B3LYP-D4/C-PCM gives TS2 of the aqueous SiF3-NH2 + H2O reaction assisted by H3PO4 (Si–N cleavage, cluster model of SiN_x) (3 further explicit waters, etchant at 1 mol/L, associative path; at this point: 2 H transfers) a d(Si–N) for the bond to the leaving group of 1.748 Å and an imag. freq. (abs. value) of 664 cm-1.
B3LYP-D4/C-PCM predicts that the second intermediate for Si-N bond breaking in wet etching of silicon nitride by aqueous HF2⁻ (cluster model Si(NH2)(OH)2-NH2) (3 further explicit waters, etchant at 1 mol/L, associative path; at this point: adduct) has a d(Si–N) for the bond to the leaving group of 1.989 Å, a Si–F distance to the incoming group of 1.731 Å and an angle of the new bond relative to the bond to the leaving group of 177 degrees.
B3LYP-D4/C-PCM gives the third transition state in the aqueous cleavage of the Si-N bond of Si(OH)3-NHCH3 (a cluster model of SiCN) by F⁻ (3 further explicit waters, etchant at 1 mol/L, associative path; at this point: H transfer) a d(Si–N) for the bond to the leaving group of 2.010 Å and an imag. freq. (abs. value) of 743 cm-1.
B3LYP-D4/C-PCM gives the first transition state for cleavage of the Si-N bond in the silicon nitride cluster model Si(NHSiH3)F2-NHSiH3 by aqueous HF2⁻ (3 further explicit waters, etchant at 1 mol/L, associative path; at this point: Si-F forms) a d(Si–N) for the bond to the leaving group of 1.689 Å, an imag. freq. (abs. value) of 53 cm-1, a silicon–fluorine separation along the forming bond of 2.831 Å and an entering group–reaction centre–leaving group angle of 73 degrees.
B3LYP-D4/C-PCM predicts that the seventh transition state in the aqueous cleavage of the Si-N bond of Si(NH2)3-NHSiH3 (a cluster model of silicon nitride) by acid hydrolysis with H3O⁺ (3 further explicit waters, etchant at 1 mol/L, associative path; at this point: Si-N breaks) has a d(Si–N) for the bond to the leaving group of 2.498 Å and an imag. freq. (abs. value) of 124 cm-1.
B3LYP-D4/C-PCM gives the first transition state in the aqueous cleavage of the Si-N bond of Si(NH2)3-NHSi(CH3)3 (a cluster model of SiCN) by HF with H3O⁺ (3 further explicit waters, etchant at 1 mol/L, its parts already together, associative path; at this point: Si-F forms) a d(Si–N) for the bond to the leaving group of 1.706 Å, an imag. freq. (abs. value) of 150 cm-1, a silicon–fluorine separation along the forming bond of 2.342 Å and an entering group–reaction centre–leaving group angle of 173 degrees.
B3LYP-D4/C-PCM gives the first intermediate in the aqueous cleavage of the Si-N bond of Si(OSiH3)2(NH2)-NHSiH3 (a cluster model of silicon oxynitride) by H3PO4 (3 further explicit waters, etchant at 1 mol/L, associative path; at this point: adduct) a d(Si–N) for the bond to the leaving group of 1.718 Å.
ωB97X-D3(BJ) predicts that the transition state of the gas-phase reaction Si(CH3)3(NHSi(CH3)3) + HOSiH2OSiH2OH → Si(CH3)3(OSiH2OSiH2OH) + Si(CH3)3(NH2) (singlet path; second reactant: a molecular model of a pair of neighbouring silanols; surface modeled: silica) has a Si···N separation in the bond undergoing cleavage of 1.89 Å, a breaking-bond Si-N MBO of 0.78, a H···O separation in the bond undergoing cleavage of 1.75 Å, a breaking-bond H-O MBO of 0.08, an interatomic distance R(Si-O) of the incipient bond of 2.30 Å and a Mayer bond order of the incipient Si···O bond of 0.29.
B3LYP-D4/C-PCM predicts that the first transition state in the aqueous cleavage of the Si-N bond of Si(NH2)3-NH2 (a cluster model of silicon nitride) by HF with HCl (3 further explicit waters, etchant at 1 mol/L, its parts already together, associative path; at this point: Si-F forms) has a d(Si–N) for the bond to the leaving group of 1.697 Å, an imag. freq. (abs. value) of 148 cm-1, a silicon–fluorine separation along the forming bond of 2.458 Å and an entering group–reaction centre–leaving group angle of 172 degrees.
B3LYP-D4/C-PCM gives the third intermediate in the aqueous cleavage of the Si-N bond of Si(NHSiH3)2(NH2)-NH2 (a cluster model of silicon nitride) by water (helped by H3PO4) (3 further explicit waters, etchant at 1 mol/L, associative path; at this point: adduct) a d(Si–N) for the bond to the leaving group of 1.990 Å.
B3LYP-D4/C-PCM gives the third intermediate in the aqueous cleavage of the Si-N bond of SiF3-N(SiH3)2 (a cluster model of silicon nitride) by F⁻ with NH4⁺ (3 further explicit waters, etchant at 1 mol/L, its parts already together, associative path; at this point: adduct) a d(Si–N) for the bond to the leaving group of 2.020 Å, a Si–O distance to the incoming group of 1.824 Å and an angle of the new bond relative to the bond to the leaving group of 86 degrees.
B3LYP-D4/C-PCM gives the second intermediate in the aqueous cleavage of the Si-N bond of Si(OH)3-N(SiH3)2 (a cluster model of silicon nitride) by water (helped by ethylenediamine) (3 further explicit waters, etchant at 1 mol/L, associative path; at this point: adduct) a d(Si–N) for the bond to the leaving group of 2.071 Å.
ωB97X-D3(BJ) gives the reactant complex of the gas-phase ligand exchange Si(CH3)3(N(CH3)2) + AlH3 → SiH(CH3)3 + AlH2(N(CH3)2) (singlet) a Si-N bond length (bond that breaks during the reaction) of 1.82 Å, a Mayer bond order of the reaction's scissile Si–N bond of 0.84, an Al-H bond length (bond that breaks during the reaction) of 1.61 Å, a Mayer bond order of the reaction's scissile Al–H bond of 0.94, a Si-H internuclear distance for the bond formed in going from reactants to products of 3.28 Å and a MBO of the Si–H bond that forms in the reaction of 0.00.
B3LYP-D4/C-PCM gives the second intermediate in the aqueous cleavage of the Si-N bond of Si(NH2)3-NHSiH3 (a cluster model of silicon nitride) by water (helped by H2SO4) (3 further explicit waters, etchant at 1 mol/L, its parts already together, associative path; at this point: adduct) a d(Si–N) for the bond to the leaving group of 1.732 Å, a Si–O distance to the incoming group of 1.667 Å and an angle of the new bond relative to the bond to the leaving group of 119 degrees.
B3LYP-D4/C-PCM predicts that the second transition state in the aqueous cleavage of the Si-N bond of Si(NHSiH3)2(NH2)-NHSiH3 (a cluster model of silicon nitride) by HF2⁻ (3 further explicit waters, etchant at 1 mol/L, associative path; at this point: 2 H transfers) has a d(Si–N) for the bond to the leaving group of 1.851 Å and an imag. freq. (abs. value) of 241 cm-1.
B3LYP-D4/C-PCM gives the first saddle point on the pathway for aqueous-phase Si–N cleavage by H3PO4 in a Si(NH2)2F–N(SiH3)2 cluster representing silicon nitride (3 further explicit waters, etchant at 1 mol/L, associative path; at this point: Si-O forms) a d(Si–N) for the bond to the leaving group of 1.709 Å, an imag. freq. (abs. value) of 96 cm-1, a silicon–oxygen separation along the forming bond of 2.416 Å and an entering group–reaction centre–leaving group angle of 87 degrees.
B3LYP-D4/C-PCM predicts that the second transition state in the aqueous cleavage of the Si-N bond of Si(OH)3-NHBH2 (a cluster model of SiBN) by acid hydrolysis with H3O⁺ (3 further explicit waters, etchant at 1 mol/L, associative path; at this point: Si-N breaks and 2 H transfers) has a d(Si–N) for the bond to the leaving group of 2.068 Å and an imag. freq. (abs. value) of 590 cm-1.
ωB97X-D3(BJ) gives the gas-phase reaction Si(CH3)2(N(CH3)2)2 + cyclo[NHSiH2NHSiH2] → Si(CH3)2(N(CH3)2)(cyclo[NSiH2NHSiH2]) + HN(CH3)2 (second reactant: a molecular model of a silazane ring of two Si; surface modeled: silicon nitride) a Si–N internuclear separation for the new bond in the first-listed product of 1.72 Å, a Mayer's bond order for the new silicon-nitrogen bond in the first-listed product of 1.06, a first-product Hirshfeld net charge on the reaction-site Si of 0.45 e, a r(H–N) for the bond formed in the second product of 1.01 Å and a MBO of the newly formed H–N bond in product 2 of 0.98.
B3LYP-D4/C-PCM gives the fifth intermediate in the aqueous cleavage of the Si-N bond of Si(NH2)3-N(CH3)SiH3 (a cluster model of SiCN) by HF with H3O⁺ (3 further explicit waters, etchant at 1 mol/L, its parts already together, associative path; at this point: adduct) a d(Si–N) for the bond to the leaving group of 2.023 Å.
B3LYP-D4/C-PCM predicts that the second intermediate in the aqueous cleavage of the Si-N bond of Si(NH2)2(OH)-NHSiH3 (a cluster model of silicon nitride) by acid hydrolysis with H3O⁺ (no further explicit waters, etchant at 1 mol/L, associative path; at this point: adduct) has a d(Si–N) for the bond to the leaving group of 1.965 Å.
B3LYP-D4/C-PCM predicts that the fourth transition state in the aqueous cleavage of the Si-N bond of Si(NH2)F2-NHSiH3 (a cluster model of silicon nitride) by HF (3 further explicit waters, etchant at 1 mol/L, associative path; at this point: Si-N breaks) has a d(Si–N) for the bond to the leaving group of 3.139 Å and an imag. freq. (abs. value) of 67 cm-1.
B3LYP-D4/C-PCM gives the third transition state in the aqueous cleavage of the Si-N bond of Si(NHSiH3)2F-NHSiH3 (a cluster model of silicon nitride) by OH⁻ with N(CH3)4⁺ (3 further explicit waters, etchant at 1 mol/L, its parts already together, associative path; at this point: Si-N breaks and H transfer) a d(Si–N) for the bond to the leaving group of 2.445 Å and an imag. freq. (abs. value) of 103 cm-1.
B3LYP-D4/C-PCM gives the transition state of the second step of aqueous silicon–nitrogen bond cleavage by HF2⁻ in the silicon nitride model compound Si(NH2)2F–NHSiH3 (no further explicit waters, etchant at 1 mol/L, associative path; at this point: H transfer) a d(Si–N) for the bond to the leaving group of 1.779 Å and an imag. freq. (abs. value) of 434 cm-1.
B3LYP-D4/C-PCM predicts that the first transition state for cleavage of the Si-N bond in the silicon nitride cluster model SiF3-NHSiH3 by aqueous OH⁻ (3 further explicit waters, etchant at 1 mol/L, associative path; at this point: Si-O forms and H transfer) has a d(Si–N) for the bond to the leaving group of 1.660 Å, an imag. freq. (abs. value) of 62 cm-1, a silicon–oxygen separation along the forming bond of 2.869 Å and an entering group–reaction centre–leaving group angle of 79 degrees.